Simulation summary

Calculations on La3Pt4Zn4 in Immm, no. 71 with DFT-r2SCAN yield a clean-limit coherence length (r2SCAN) of 975 nm, a defect-free London length λL with the r2SCAN functional of 65 nm, a r2SCAN-calculated λ × mean-squared phonon energy of 58 meV² and a logarithmic average phonon frequency ω_log in r2SCAN of 8.7 meV.
With DFT-r2SCAN, we obtain for TiPtZn2 in F-43m, no. 216 a clean-limit coherence length (r2SCAN) of 618 nm, a defect-free London length λL with the r2SCAN functional of 112 nm, a r2SCAN-calculated λ × mean-squared phonon energy of 106 meV² and a logarithmic average phonon frequency ω_log in r2SCAN of 9.3 meV.